PBEsol + Kubo-Greenwood predicts that a-Al3V (melt-quenched, frozen ions) (remark: the same calculation in r2SCAN missed its lab check on glasses; a learned potential made the glass) has a residual resistivity of 167 μΩ cm. LAK with a full core hole on r2SCAN geometries predicts that the O atom (of those within 4 Å) whose 1s level changes most at an O vacancy (charge 0) in amorphous In-Ga-Zn oxide (In:Ga:Zn = 2:1:1) (remark: such values missed their lab check; a learned potential made the glass; some sites may ionize in a larger cell; some sites include a lasting rearrangement of the glass) has a centroid of the O K-edge absorption (over 528 to 548 eV, with 1 eV broadening, calibrated to ZnO's measured peak, mean over 16 sites) of 538.46 eV, a centroid of the O K-edge absorption (over 528 to 548 eV, with 1 eV broadening, calibrated to ZnO's measured peak, lowest of 16 sites) of 537.81 eV, a centroid of the O K-edge absorption (over 528 to 548 eV, with 1 eV broadening, calibrated to ZnO's measured peak, highest of 16 sites) of 539.03 eV, a scatter (1σ) of the centroid of the O K-edge absorption (over 16 sites) of 0.30 eV, a centroid of the O K-edge absorption (over 528 to 548 eV, with 1 eV broadening, calibrated to ZnO's measured peak, mean over the 3 sites where it's bonded to 2 In and 1 Ga) of 538.71 eV and a centroid of the O K-edge absorption (over 528 to 548 eV, with 1 eV broadening, calibrated to ZnO's measured peak, mean over the 4 sites where it's bonded to 2 In and 1 Zn) of 538.34 eV. r2SCAN meta-GGA predicts that a-In2O3 with interstitial O (charge -1, with O bonded to In at 2.21 Å, In at 2.24 Å, In at 2.26 Å, In at 2.26 Å) (remark: a learned potential made the glass; a lower form of another sort isn't counted) has a Bader charge of that O of -1.17 e. rev-vdW-DF2 gives gaseous Ru(C11H17)(C7H5F6) (C11H17 has SMILES CCc1c(C)c(C)[c-](C)c1C, C7H5F6 has SMILES C=C(C=C([CH2-])C(F)(F)F)C(F)(F)F) (from the crystal with space group P21, 2 formula units per primitive cell) a dipole moment of 4.57 D and a mean Ru-C bond length of 2.193 Å. harmonic transition-state theory on rev-vdW-DF2 predicts that scission of surface-bound CH3C(CH)O into surface-bound CH3CO and CH on W(110) (remark: this method missed its lab check on barriers) has a log10 of the forward rate constant in s⁻¹ (200 °C) of 7.6, a log10 of the forward rate constant in s⁻¹ (300 °C) of 8.6, a log10 of the forward rate constant in s⁻¹ (400 °C) of 9.2 and a log10 of the backward rate constant in s⁻¹ (300 °C, per site at unit coverages) of 0.6. r2SCAN with semicore states predicts that an O atom (bonded to 2 In and 1 Ga at 1.85 to 2.19 Å) (the lower in coupling of 2 such) in amorphous InGaZnO4 (melt-quench model no. 1, without defects) (remark: such values missed their lab check; a learned potential made the glass) has a quadrupole coupling C_Q of ¹⁷O of 4.12 MHz. HSE06 hybrid DFT predicts that H_i near the pseudomorphic Si0.5Ge0.5/Si(001) interface (Si0.5Ge0.5, 4.2 Å from interface 1, bonding to Si: 2 at charge +1, 1 at charge -1) (remark: one site in one model) has a net spin moment (charge state 0) of 1 μB, a length of the H atom's shortest bond, to Si (charge state 0) of 1.633 Å, an intrinsic atomic orbital (IAO) charge of the H atom (charge state 0) of -0.11 e and a largest Hirshfeld spin of one atom, on Si (charge state 0) of 0.19 μB. HSE06 (partly with r2SCAN force constants) + T-matrix and Boltzmann transport predicts that Hf on Si's site in 3C-SiC [F-43m] (neutral, 1e20 defects/cm³) (remark: the same calculation in r2SCAN missed its lab check; from a small supercell, whose images affect the defect strongly) has a reduction of the lattice thermal conductivity at 300 K of 68 % and an added thermal resistivity at 300 K of 3.9 m K/kW. harmonic transition-state theory on optB88-vdW//rev-vdW-DF2 gives the surface reaction Si2H6(ads) + F(ads) → SiH3SiH2(ads) + HF(ads) on Mo(110) bearing 7.1 preadsorbed F per nm² (supercell area of 1.12 nm²) (remark: the same calculation in rev-vdW-DF2 missed its lab check on clean surfaces' barriers; the layer rearranges into a higher form than its reference, and a lower one may exist; an adsorbate has partly split; an adsorbed state may be short-lived; it may split as it lands) a log10 of the forward rate constant in s⁻¹ (200 °C, per site at unit coverages) of -3.0, a log10 of the forward rate constant in s⁻¹ (300 °C, per site at unit coverages) of 0.0 and a log10 of the forward rate constant in s⁻¹ (400 °C, per site at unit coverages) of 2.1. rev-vdW-DF2//r2SCAN+rVV10 predicts that pentakis(dimethylamido)tantalum adsorbed on a full inhibitor layer of aniline (bound by aniline → C6H6N* + ½ H2; 1.9 per nm²), less one molecule per cell, on clean (0001) surface of ruthenium (surface cell area 1.57 nm²) (remark: not checked against measurements) has a molecular adsorption energy (negative if bound) of -1.07 eV. r2SCAN meta-GGA predicts that H_i defect in amorphous Ga-Zn oxide, cation ratio Ga:Zn = 1:5 (charge: -1, H–Zn bonds: 1.62 Å and 1.80 Å, nearest O to H: 2.51 Å) (remark: a learned potential made the glass; this method's wavenumbers just missed their lab check) has a highest harmonic wavenumber of H of 1615 cm-1 and a Bader charge of H of -0.43 e. one-shot HSE06 on r2SCAN+rVV10 orbitals and geometries predicts that a free-standing (101) film of 5 cation layers cut from tetragonal (P42/nmc) HfO2 (indexed on a 3.6 × 3.6 × 5.2 Å cell, at +1.5% biaxial strain, bare) (remark: not checked against measurements; it may have no barrier to the lower form; only metastable) has a surface energy (mean of both faces, relative to the equally strained crystal) of 1.24 J/m2 and an energy relative to the bulk monoclinic (P21/c) phase without strain of 519.8 meV per cation. ωB97M-V/SMD//B3LYP-D4 with no outer waters gives [Cu(C3H6NO2)(H2O)4]+ in aqueous media (octahedral, doublet, ligand bound by 1 amine N and 1 carboxyl O; ligand, in any protonation state: L-alaninate) a Wiberg bond order from Cu to the ligand's carboxyl O of 0.24, a Wiberg bond order from Cu to the ligand's amine N of 0.26, a lowest Wiberg bond order from Cu to water of 0.06 and a highest Wiberg bond order from Cu to water of 0.15. r2SCAN+rVV10//rev-vdW-DF2 gives the reaction AlH(Me-amd)* → AlH* + Me-amd* on Al-terminated θ-CuAl2(001) (Me-amd: N,N'-dimethylacetamidinate) (remark: the same calculation in rev-vdW-DF2 missed its lab check) an activation barrier from the adsorbed reactant of 0.54 eV. binary-encounter-Bethe (BEB) theory on Hartree-Fock orbitals with an ωB97M-V threshold predicts that gaseous BH(NH2)2 (name: diaminoborane) (remark: not checked against measurements) has a peak total electron-impact ionization cross section of 7.26 Å² and an electron energy at the peak of the ionization cross section of 78 eV. r2SCAN meta-GGA gives interstitial O in α-Al2O3 [R-3c] (charge -2, C2 symmetry) a mean distance from O to 3 Al neighbours (for the defect's O, 80-site cell, one k-point) of 1.875 Å and a net spin moment of 0 μB.